formula, space group, method, result
K2SrPuF8, I-4m2, HSE06 hybrid DFT, calculated energy band gap 3.92 eV
orthorhombic Pt₄Zn₄Ga₃, #71, r2SCAN meta-GGA, ε′(633 nm) -5.1; imaginary dielectric function ε_2(633 nm) 11
orthorhombic YAuTe₂, #38, r2SCAN+rVV10, elastic modulus c11 134 GPa; elastic modulus c12 65.9 GPa; elastic modulus c13 33.7 GPa; elastic modulus c22 144 GPa; elastic modulus c23 36.7 GPa; elastic modulus c33 68.0 GPa
monoclinic Y₂Mo₄Cu₃C₃, #15, r2SCAN meta-GGA, number of electrons in occupied 2p states per C atom 3.1; centre of gravity of the occupied C 2p states with respect to the Fermi energy -4.63 eV